Crystal; System; Theory; Remark; Zinc-67 quadrupolar coupling C_Q [MHz]
amorphous indium zinc oxide with an atomic In:Zn ratio of 1:3; "Zn atom (bonded to 4 O; 2.53 Å from the defect) at an O vacancy with one H 3.2 Å away (charge -1; as H on metal; the missing O was bonded to 4 Zn; the metals nearest to the vacant site are Zn at 1.5 Å, Zn at 1.6 Å, Zn at 2.0 Å, Zn at 2.7 Å and Zn at 3.2 Å)"; LAK on r2SCAN geometries; "such values missed their lab check; a learned potential made the glass; it may ionize in a larger cell; metals trap two of the electrons, and in HSE06 such forms are almost never as stable as charge +1"; 20.5